Simulation summary

tetragonal MnPd₉In₂ in P4/mmm, no. 123 was studied in DFT (r2SCAN), where its modulus of elasticity in shear equals 46.3 GPa, its E equals 127 GPa, its negative ratio of transverse to axial strain equals 0.37, its ρ equals 11 g/cm³, its modulus of hydrostatic compression equals 161 GPa and its universal anisotropy equals 1.7.